## AlRuO4 (P21/c), interstitial F
r²SCAN results
remark: with one O atom pushed out of its site, with the framework broken
binding energy of a single interstitial F atom: -0.80 eV

## distorted infinite-layer CaFeO2, F interstitial defect
r²SCAN+U results
remark: with the framework broken
binding energy of a single interstitial F atom: 2.74 eV

## Hf2BBi (P63/mmc), F interstitial defect
r²SCAN results
binding energy of a single interstitial F atom: 2.61 eV
relaxation volume of one F interstitial: 11.5 Å^3
net cell magnetic moment change ΔM for one added F atom: 0.00 μ_B

## Mg3Si2 (P4/mbm), F interstitial defect
r²SCAN results
binding energy of a single interstitial F atom: 4.68 eV
relaxation volume of one F interstitial: 4.9 Å^3
net cell magnetic moment change ΔM for one added F atom: 0.00 μ_B

## Ni5B2 (C2/c), F interstitial defect
r²SCAN results
binding energy of a single interstitial F atom: -0.62 eV
relaxation volume of one F interstitial: 10.3 Å^3
net cell magnetic moment change ΔM for one added F atom: 0.00 μ_B

## ZrTiN (Pmmn), F interstitial defect
r²SCAN results
binding energy of a single interstitial F atom: 3.87 eV
relaxation volume of one F interstitial: 3.6 Å^3
net cell magnetic moment change ΔM for one added F atom: 0.00 μ_B

## Ta3W5 (Im-3m), F interstitial defect
r²SCAN results
binding energy of a single interstitial F atom: -1.22 eV
relaxation volume of one F interstitial: 11.3 Å^3
net cell magnetic moment change ΔM for one added F atom: 0.00 μ_B

## MnFe14Si (Cmmm), F interstitial defect
r²SCAN results
binding energy of a single interstitial F atom: 0.00 eV
relaxation volume of one F interstitial: 16.4 Å^3
net cell magnetic moment change ΔM for one added F atom: 2.93 μ_B

## MgAl6O10 (Cm), F interstitial defect
r²SCAN results
binding energy of a single interstitial F atom: -0.50 eV
relaxation volume of one F interstitial: 9.4 Å^3
net cell magnetic moment change ΔM for one added F atom: 1 μ_B

## Zr7Pt10 (Cmce), F interstitial defect
r²SCAN results
binding energy of a single interstitial F atom: 1.96 eV
relaxation volume of one F interstitial: 11.7 Å^3
net cell magnetic moment change ΔM for one added F atom: 0.00 μ_B

## Ni7PtSi8 (P-1), F interstitial defect
r²SCAN results
remark: with the framework broken
binding energy of a single interstitial F atom: 0.02 eV

## ordered CdSe0.25S0.75 (Pmn21), F interstitial defect
r²SCAN+rVV10 results
remark: may include the filling of a band
binding energy of a single interstitial F atom: 1.61 eV

## Y3AlN (Pm-3m), interstitial F
r²SCAN results
binding energy of a single interstitial F atom: 4.02 eV
relaxation volume of one F interstitial: 5.7 Å^3
net cell magnetic moment change ΔM for one added F atom: 0.00 μ_B

## TaV2C2 (R-3m), F interstitial defect
r²SCAN results
binding energy of a single interstitial F atom: 1.62 eV
relaxation volume of one F interstitial: 10.2 Å^3
net cell magnetic moment change ΔM for one added F atom: 1.34 μ_B

## Ni13Pt2 (P-1), F interstitial defect
r²SCAN results
remark: with the framework broken
binding energy of a single interstitial F atom: 1.94 eV

## alpha-MgPd3 (I4/mmm), F interstitial defect
r²SCAN results
binding energy of a single interstitial F atom: 1.01 eV
relaxation volume of one F interstitial: 13.2 Å^3
net cell magnetic moment change ΔM for one added F atom: 2.75 μ_B

## Cu2ZrSn (P63/mmc), F interstitial defect
r²SCAN results
binding energy of a single interstitial F atom: 1.38 eV
relaxation volume of one F interstitial: 8.1 Å^3
net cell magnetic moment change ΔM for one added F atom: 0.00 μ_B

## RbIr2Sb2 (I4/mmm), F interstitial defect
r²SCAN+rVV10 results
binding energy of a single interstitial F atom: 3.45 eV
relaxation volume of one F interstitial: 31.1 Å^3
net cell magnetic moment change ΔM for one added F atom: 0.00 μ_B

## Cu3Si (P63/mmc), F interstitial defect
r²SCAN results
binding energy of a single interstitial F atom: 0.72 eV
relaxation volume of one F interstitial: 15.8 Å^3
net cell magnetic moment change ΔM for one added F atom: 0.00 μ_B

## HfTi3N4 (Pm-3m), interstitial F
r²SCAN results
remark: with the framework broken
binding energy of a single interstitial F atom: -0.48 eV

## Ta5Ge3 (I4/mcm), interstitial F
GGA-PBEsol results
binding energy of a single interstitial F atom: 0.45 eV
relaxation volume of one F interstitial: 11.6 Å^3
net cell magnetic moment change ΔM for one added F atom: 0.00 μ_B

## BaMg8Al4 (I4/mmm), F interstitial defect
r²SCAN results
binding energy of a single interstitial F atom: 4.97 eV
relaxation volume of one F interstitial: 0.5 Å^3
net cell magnetic moment change ΔM for one added F atom: 0.00 μ_B

## Y4HfN5 (I4/m), F interstitial defect
r²SCAN results
binding energy of a single interstitial F atom: 2.78 eV
relaxation volume of one F interstitial: 13.8 Å^3
net cell magnetic moment change ΔM for one added F atom: 0.00 μ_B

## ordered ZnTe0.8Se0.2 (P3m1), F interstitial defect
r²SCAN+rVV10 results
remark: may include the filling of a band
binding energy of a single interstitial F atom: 1.90 eV